formula  symmetry  case  theory  remark  result
non-crystalline In-Ga oxide of metal composition In:Ga = 1:5  -  Ga atom (bonded to 4 O and 1 H; to 4 O without the defect; 1.79 Å from the defect) at an O vacancy holding one H (charge -1; as H on metal; the missing O was bonded to 3 Ga; nearest metals Ga at 1.8 Å, Ga at 1.8 Å, Ga at 2.6 Å, Ga at 3.4 Å and Ga at 3.5 Å)  LAK on r2SCAN geometries  such values missed their lab check; a learned potential made the glass; metals trap two of the electrons, and in HSE06 such forms are almost never as stable as charge +1; includes a lasting rearrangement of the glass  ⁷¹Ga QCC (C_Q) 23.1 MHz
aqueous-phase hydrolysis of the Si-N linkage by water in the Si(OH)3-N(CH3)SiH3 cluster representing SiCN  -  associative mechanism, in pure water, 3 extra water molecules treated explicitly  r2SCAN-D4/SMD//B3LYP-D4  this method missed its lab check; in ωB97M-V/SMD it lies below a neighboring minimum, so is no barrier from that side  G_rel of the 1st TS (forming Si–O bond, 25 °C, zero at separated reactants) 68.0 kJ mol⁻¹
β-silicon nitride  -  complex formed by magnesium at the silicon position and an interstitial hydrogen atom, μ_tot(q = 0) = 1 μB, μ_tot(q = -1) = 0 μB, q = 0 in a metastable atomic configuration  HISS  from an extrapolated curve; such values missed their lab check  lattice relaxation energy in charge state 0, starting from the relaxed structure of charge state -1 0.89 eV; Huang–Rhys factor S for relaxation in charge state 0 from the geometry of charge state -1 12
iridium monosilicide  Pnma, #62  iron at the silicon position  RPBE on r2SCAN geometries  not checked against measurements  solution energy of Fe relative to bulk Fe and bulk Si 2.37 eV
amorphous 10:1:1 indium-gallium-zinc oxide  -  O atom (bonded to 3 In; 1.79 Å from the defect) at interstitial H (charge +1; as a hydroxyl; nearest metals In at 2.4 Å, In at 2.6 Å, In at 2.7 Å, In at 2.8 Å and In at 3.1 Å)  LAK on r2SCAN geometries  such values missed their lab check; a learned potential made the glass  ¹⁷O quadrupole coupling constant (C_Q) 3.53 MHz
tungsten  Im-3m, #229  ordered substitutional alloy with Ta occupying 1/16 of the W sites, uncharged W15Ta ordered cell, symmetry Pm-3m, pulled along [100] under uniaxial stress  r²SCAN  -  σ_true at 15% tensile strain 32.5 GPa; σ_true at 17.5% tensile strain 32.7 GPa; σ_true at 18.8% tensile strain 32.3 GPa; σ_true at 20% tensile strain 31.2 GPa
amorphous Al2O3 sandwiched between two Ru(0001) electrodes  -  Ru atom (bonded to 9 Ru at 2.54 to 2.78 Å and 2 Al at 2.61 to 3.08 Å; in the electrode's outer plane) in a stack  LAK ΔSCF on r2SCAN geometries  atoms' shifts narrowly missed their lab check; one small model of the interface; the stack has a lower, rebuilt form  Fermi-referenced Ru 3d binding energy of the solid minus the vacuum-referenced value for RuO4 gas -15.67 eV; shift in Ru 3d binding energy from its average over the electrode's interior ruthenium atoms -0.44 eV
reaction Sc(acac)3* → Sc(acac)2* + acac* on Al/Sc-terminated Al3Sc(111) precovered with 2.5 CH3CH(CH2)CH3 per nm²  -  2.03 nm² cell, acac: acetylacetonate  rev-vdW-DF2  this method missed its lab check on clean surfaces' barriers; the layer rearranges into a higher form than its reference, and a lower one may exist; no saddle, and the path may rise further  maximum energy along the proposed reaction path, relative to the adsorbed reactant 1.94 eV; barrier along the proposed path, relative to the gas-phase reactant -0.41 eV
V_Si near the SiO2/Si0.5Ge0.5(001) interface (Si0.5Ge0.5 strain-relaxed)  -  depth in Si0.5Ge0.5 = 8.9 Å relative to interface 2, first-shell neighbours 2×Ge, 2×Si  HSE06  one site in one model; not converged with the cell's size; this method missed its lab check  E_t − E_v (0/-1), Si0.5Ge0.5 0.27 eV; conduction band minimum of Si0.5Ge0.5 minus the (0/-1) charge transition level 0.66 eV; 0/-1 trap level above the valence band edge of amorphous SiO2 4.51 eV; (0/-1) charge transition level below the CBM of amorphous SiO2 2.96 eV; E_t − E_v (-1/-2), Si0.5Ge0.5 0.51 eV; conduction band minimum of Si0.5Ge0.5 minus the (-1/-2) charge transition level 0.42 eV
Ag on N's site in free-standing monolayer h-BN  -  -  rev-vdW-DF2  the electrons may not be bound; such values missed their lab check  transition level ε(1-/0) measured from the VBM 4.28 eV; absolute (0/-1) transition level (vacuum level = 0) -1.69 eV
polar orthorhombic (Pca21) HfO2 with Mg on 3.12% of the cation sites, compensating vacancies on 1.56% of the O sites and uncompensated vacancies on 3.12% of the O sites  -  stress-free, one quasi-random Hf31MgO61 cell, single domain, axis 1 the long one and 3 along the polarization as counted from fluorite  HSE06  not checked against measurements  elastic stiffness C11 349 GPa; elastic stiffness C22 393 GPa; elastic stiffness C33 390 GPa; elastic stiffness C23 128 GPa; elastic stiffness C13 101 GPa; elastic stiffness C12 134 GPa
non-crystalline In-Ga oxide of metal composition In:Ga = 2:1  -  O atom (neighbours Ga at 1.85 Å (which has 5 O), Ga at 2.05 Å (5 O), In at 2.18 Å (6 O), In at 2.29 Å (7 O)), melt-quench model no. 4, without defects  r²SCAN  not checked against measurements; a learned potential made the glass  initial-state O 1s core-level shift (CLS) from the mean O binding energy in the defect-free film 0.28 eV
bare Ir(111)  -  ordered monolayer of the thiol C12H10S (R-SH → RS* + ½ H2, R = biphenyl-4-yl)  r2SCAN+rVV10 on rev-vdW-DF2 geometries  this kind of calculation missed its lab check  optimal packing density among 3.93, 4.49 and 5.24 (lowest energy per molecule) 3.93 molecules/nm²
Co  P63/mmc  free-standing 1.34 nm diameter [0001] nanowire, 54 atoms per repeat, 300 K, current along the wire  r2SCAN on rescaled PBEsol geometries  not checked against measurements; a lower magnetic state may have been missed; the k-mesh may miscount a channel  ballistic-limit conductance (chemical potential shift Δμ = -0.2 eV) 17.8 G₀; ballistic-limit conductance (chemical potential shift Δμ = -0.1 eV) 17.5 G₀; ballistic-limit conductance (chemical potential shift Δμ = +0.1 eV) 20.0 G₀; ballistic-limit conductance (chemical potential shift Δμ = +0.2 eV) 20.9 G₀
shorted capacitor with O-ended RuO2(100) electrodes on both sides of monoclinic (P21/c) HfO2 (001)  -  8 cation planes thick, clamped to the polar phase's lattice, twofold axis a along the polar phase's long axis, rutile RuO2 strained to fit the film, single domain, at the wider of its two interfaces  r2SCAN+rVV10  not checked against measurements; an electrode reconstructed; an interface reacted; the film reconstructed here  N_contacts/A for O(film)–Ru(electrode) 6.4 per nm²; minimum d(O–Ru) across the interface (film O, electrode Ru) 1.88 angstrom; interatomic distance averaged over O(film)···Ru(electrode) contacts 1.99 angstrom; N_contacts/A for Hf(film)–O(electrode) 10.2 per nm²; minimum d(Hf–O) across the interface (film Hf, electrode O) 2.08 angstrom; interatomic distance averaged over Hf(film)···O(electrode) contacts 2.26 angstrom
α-cristobalite SiO2(101) with 4.9 single silanols per nm²  -  reaction O-GaEt2* + O3 → O-GaEt(CH2CH2-OOOH)* (oxidant's insertion; following O-H* + GaEt3 → O-GaEt2* + C2H6; the grafted Ga is bonded to one O and one OH of the surface), 1.63 nm² cell  r2SCAN+rVV10  -  QTAIM (Bader) charge of the reacting C atom at the transition state -0.10 e; QTAIM (Bader) charge of the reacting H atom at the transition state 0.34 e